Computed values

According to RPBE//r2SCAN+rVV10, the etch step (*Si)(*SiH)2Si• + BCl3(g) → (*Si)(*SiH)2SiCl + BCl2(g) (the dangling bond taking Cl from BCl3) on (110) surface of silicon with every outermost atom terminated by a single hydrogen atom (1.25 nm² surface cell) (remark: not checked against measurements) has an initial-state adsorption energy E_ad (negative for binding) of 0.13 eV, a ΣE(isolated products) − ΣE(isolated reactants) of 1.05 eV, a relative energy of the adsorbed product state (separated reactants = 0) of 1.19 eV and a desorption energy E_des of the volatile product of -0.15 eV.
At the r2SCAN+rVV10 level, the reaction O-B(OiPr)2* + H2O → O-B(OH)(OiPr)* + iPrOH (co-reactant's ligand exchange; following O-H* + B(OiPr)3 → O-B(OiPr)2* + iPrOH; the grafted B is bonded to one O of the surface) on (101)-oriented alpha-cristobalite SiO2 with a silanol number of 4.9 OH/nm2 (all single silanols) (1.63 nm² supercell) (remark: not checked against measurements) shows a reactant E_ad (negative for exothermic adsorption) of -0.67 eV, a final-state energy with the by-product desorbed, referenced to the isolated reactants of 0.54 eV, a ΔE from infinitely separated reactants to infinitely separated products for the best of the sites tested of 0.13 eV, a relative energy of the adsorbed product state before desorption (separated reactants = 0) of -0.42 eV and a volatile by-product desorption energy of 0.96 eV.
At the HSE06-D3(BJ)//r2SCAN+rVV10 level, the etch step (*Ge)SiI3 + H2O(g) → *GeH + SiI3(OH)(g) (H2O breaking the last Si-Ge back bond) on Ge(111), with one H on each top Ge atom (1.25 nm² cell) (remark: not checked against measurements) shows an initial-state adsorption energy E_ad (negative for binding) of -0.22 eV, a ΣE(isolated products) − ΣE(isolated reactants) of 0.27 eV, a relative energy of the adsorbed product state (separated reactants = 0) of -0.35 eV and a desorption energy E_des of the volatile product of 0.62 eV.
At the r2SCAN+rVV10 level, the reaction O-H* + TiCl4 → O-TiCl3* + HCl (first ligand exchange) on OH- and H-capped Si0.5Ge0.5(100) (OH on the Si, H on the Ge of each dimer, on alternate sides of the row) (1.22 nm² surface cell) (remark: not checked against measurements; one random arrangement of the alloy) shows a pre-reaction adsorption energy, negative when bound of -0.86 eV, an energy change on going from the separated reactants to the separated products of -0.43 eV, an E_rxn at the most stable site found (separated products vs. separated reactants) of -0.48 eV, an energy change from separated reactants to products still adsorbed on the surface of -0.64 eV and an energy of desorption of the gaseous product of 0.22 eV.
At the HSE06-D3(BJ)//r2SCAN+rVV10 with a ωB97M-V cluster correction level, the reaction N-H* + Si3H8 → N-SiH2(SiH3)* + SiH4 (first ligand exchange) on β-Si3N4(0001) terminated with 6.0 NH2 and 6.0 NH groups per nm² (1.50 nm² supercell) (remark: not checked against measurements) shows a reactant E_ad (negative for exothermic adsorption) of -0.58 eV, a final-state energy with the by-product desorbed, referenced to the isolated reactants of -0.85 eV, a relative energy of the adsorbed product state before desorption (separated reactants = 0) of -1.12 eV and a volatile by-product desorption energy of 0.28 eV.
According to rev-vdW-DF2//r2SCAN+rVV10, the ligand transfer F* + SiHCl(CH3)2 → Cl* + SiHF(CH3)2, which hands Cl to a top Ca atom (originally bonded to 7 F) on CaF2(111) slab (1.52 nm² surface cell) (remark: not checked against measurements) has a binding energy of the reactant on the surface before reaction (negative if bound) of -0.33 eV, an energy change of reaction, separated reactants to products after desorption of -0.47 eV, a reaction energy with products still adsorbed, relative to the separated reactants of -0.82 eV and a ΔE_des of the gaseous product of 0.35 eV.
At the RPBE//r2SCAN+rVV10 level, the reaction CCTBA → CO* + C11H10Co2O5* (dissociative adsorption) on unpassivated Pt(111) surface (1.07 nm² surface cell) (remark: not checked against measurements; its electronic state is in doubt) shows a pre-reaction adsorption energy, negative when bound of 0.15 eV, a reaction energy relative to the separated reactants of -0.08 eV and a reaction energy at the most stable site found, from separated reactants to product of -1.39 eV.
According to HSE06-D3(BJ)//r2SCAN+rVV10, the ligand transfer F* + TiCl4 → Cl* + TiFCl3, which hands Cl to a top Zr atom (originally bonded to 6 F) on amorphous ZrF4 model (1.39 nm² surface cell) (remark: not checked against measurements; one site of one small amorphous model) has a binding energy of the reactant on the surface before reaction (negative if bound) of -0.57 eV, an energy change of reaction, separated reactants to products after desorption of 0.04 eV, a reaction energy with products still adsorbed, relative to the separated reactants of -0.58 eV and a ΔE_des of the gaseous product of 0.62 eV.
According to r2SCAN+rVV10, the reaction O-H* + InMe3 → O-InMe2* + CH4 (first ligand exchange) on hydroxylated monoclinic HfO2(-111), with 2.3 terminal OH and 2.3 bridging OH per nm² (1.31 nm² cell) (remark: not checked against measurements) has a pre-reaction adsorption energy, negative when bound of -1.43 eV, an energy change on going from the separated reactants to the separated products of -1.84 eV, an E_rxn at the most stable site found (separated products vs. separated reactants) of -2.25 eV, an energy change from separated reactants to products still adsorbed on the surface of -2.14 eV and an energy of desorption of the gaseous product of 0.30 eV.
According to r2SCAN+rVV10, the etch step CF4(g) → CF3 (on 1 Rh) + F (on 3 Rh) (CF4 breaking its C-F bond) on bare Rh(111) (0.99 nm² cell) (remark: not checked against measurements; r2SCAN+rVV10's magnetism here may be an artefact) has a binding energy of the reactant on the surface before reaction (negative if bound) of -0.27 eV and a reaction energy from the separated reactants to the product of -0.56 eV.
At the r2SCAN+rVV10 level, the etch step CH2F2(g) → CH2F (on 1 S) + F (on 1 Zn) (CH2F2 breaking its C-F bond) on sphalerite-type ZnS(110), clean surface (1.22 nm² surface cell) (remark: not checked against measurements) shows a binding energy of the reactant on the surface before reaction (negative if bound) of -0.42 eV and a reaction energy from the separated reactants to the product of 0.06 eV.
At the RPBE//r2SCAN+rVV10 level, the etch step F2(g) → F (on 1 O) + F (on 1 W) (F2 breaking its F-F bond) on bare m-WO3(001) surface (1.08 nm² surface cell) (remark: not checked against measurements) shows a binding energy of the reactant on the surface before reaction (negative if bound) of 0.19 eV and a reaction energy from the separated reactants to the product of -0.46 eV.
According to RPBE//r2SCAN+rVV10, the reaction ZnEt2 → ZnEt* + Et* (dissociative adsorption) on clean w-ZnO(10-10) (1.34 nm² surface cell) (remark: not checked against measurements) has a pre-reaction adsorption energy, negative when bound of -0.18 eV, a reaction energy relative to the separated reactants of -0.23 eV and a reaction energy at the most stable site found, from separated reactants to product of -0.35 eV.
According to r2SCAN+rVV10, the reaction AlMe2(OiPr) → AlMe(OiPr)* + Me* (dissociative adsorption) on bare m-ZrO2(-111) (1.33 nm² supercell) (remark: not checked against measurements) has a reactant E_ad (negative for exothermic adsorption) of -3.32 eV, a reaction energy relative to the separated reactants of -2.99 eV and a reaction energy from the separated reactants to the product, at the best site found of -3.14 eV.
According to RPBE//r2SCAN+rVV10, the reaction AsH2C(CH3)3(g) + CH3* → AsHC(CH3)3* + CH4(g) (exchange with a surface group; the molecule's H atom bonds to the surface group's C atom, and the rest of the molecule stays on the surface) at a surface Ga atom on otherwise clean GaP(001)-2×4 with mixed dimers (a neighbouring P bears H, 2.36 nm² cell) (remark: not checked against measurements) has a reactant E_ad (negative for exothermic adsorption) of -0.06 eV, a final-state energy with the by-product desorbed, referenced to the isolated reactants of -0.41 eV, a relative energy of the adsorbed product state before desorption (separated reactants = 0) of -0.36 eV and a volatile by-product desorption energy of -0.05 eV.
At the rev-vdW-DF2//r2SCAN+rVV10 level, the etch step PF3(g) → F (on 1 Ti) + PF2 (on 1 O and 1 Ti) (PF3 breaking its P-F bond) on clean TiO2-terminated (001) surface of tetragonal SrTiO3 (1.21 nm² surface cell) (remark: not checked against measurements) shows a binding energy of the reactant on the surface before reaction (negative if bound) of -0.48 eV and a reaction energy from the separated reactants to the product of -1.87 eV.
At the r2SCAN+rVV10 level, the ligand transfer F* + SOCl2 → Cl* + SOFCl, which hands Cl to a top Al atom (originally bonded to 5 F) on (01-12) surface of α-AlF3 at its pentacoordinate site (1.92 nm² surface cell) (remark: not checked against measurements) shows a binding energy of the reactant on the surface before reaction (negative if bound) of -1.51 eV and a reaction energy with products still adsorbed, relative to the separated reactants of -0.08 eV.
According to rev-vdW-DF2//r2SCAN+rVV10, the etch step HCl(g) → Cl (held as an anion, near the surface but with no covalent bond to it) + H (on 1 O) (HCl splitting its H-Cl bond, starting over Ta and O) on OH-terminated amorphous Ta2O5 (4.7 OH nm⁻²) (1.27 nm² surface cell) (remark: not checked against measurements; one patch of a glass that a learned potential made; the surface is metastable, as it has a lower form) has an initial-state adsorption energy E_ad (negative for binding) of -0.56 eV, a reaction energy from separated reactants to product of -0.76 eV and an energy of the same dissociation relative to the separated reactants, product in its lowest-energy structure found even if bonded otherwise than in the equation of -0.93 eV.
At the rev-vdW-DF2//r2SCAN+rVV10 level, the reaction N-H* + SiH(NMe2)3 → N-SiH(NMe2)2* + HNMe2 (first ligand exchange) on TiN(111), with a full layer of NH in the places of the next N (0.93 nm² cell) (remark: not checked against measurements) shows a pre-reaction adsorption energy, negative when bound of -0.59 eV, an energy change on going from the separated reactants to the separated products of -0.35 eV, an energy change from separated reactants to products still adsorbed on the surface of -0.85 eV and an energy of desorption of the gaseous product of 0.50 eV.
According to r2SCAN+rVV10, the reaction AsH2C(CH3)3(g) → AsH2* + C(CH3)3* (dissociative adsorption; AsH2 goes to the Ga atom and C(CH3)3 to the Sb atom) at two bonded surface atoms (bare Ga and bare Sb) on clean (110) surface of GaSb (1.58 nm² surface cell) (remark: not checked against measurements) has a pre-reaction adsorption energy, negative when bound of -0.98 eV and a reaction energy relative to the separated reactants of -0.97 eV.